non-crystalline In–Ga–Zn oxide with [In]:[Ga]:[Zn] = 2:3:1, In atom (bonded to 5 O and 1 H; to 5 O without the defect; 2.00 Å from the defect) at an O vacancy with one H 5.5 Å away (charge +1; as H on metal; the missing O was bonded to 1 In and 2 Ga; the metals nearest to the vacant site are Ga at 1.8 Å, Ga at 2.1 Å, In at 2.3 Å, Ga at 2.8 Å and Ga at 3.3 Å) by r2SCAN (remark: not checked against measurements; a learned potential made the glass; without the cell's charged background, about 0.2 eV higher per unit of positive charge; with the core hole its sign may differ) -> In 1s BE shift (initial state only) vs. mean In BE of the defect-free film 0.43 eV, initial-state contribution to the In 1s binding energy shift, referenced to the same atom with no defect present 0.12 eV